interstitial hydrogen near the interface between amorphous Al₂O₃ and the underlying amorphous SiO₂, distance to interface 2 = 1.5 Å, in a-SiO₂, CN(O) = 1 at q = +1, CN(Al) = 1 at q = -1 by TASK (remark: one site in one model; a metastable level in HSE06; its depth differs with its charge; the same calculation in HSE06 missed its lab check) => thermodynamic transition level ε(0/-1) relative to the valence band maximum of amorphous Al₂O₃ 0.87 eV